Simulation summary

According to HSE06+BSE, C1 Si1 (P4_2/mnm) (+0.8% biaxial strain in the (001) plane) has a n at 589 nm including e–h interaction of 2.680. Measurements on unstrained C1 Si1 (moissanite) find a refractive index of 2.65 (single crystal, synthetic gemstone). At the HSE06+BSE level, triclinic CaGe2O5 shows a n at 589 nm including e–h interaction of 1.899. According to HSE06+BSE, Cl1 I1 Pb1 (P3m1) has a n at 589 nm including e–h interaction of 2.635. At the HSE06+BSE level, Hf3PbO8 (P-43m) shows a n at 589 nm including e–h interaction of 2.389.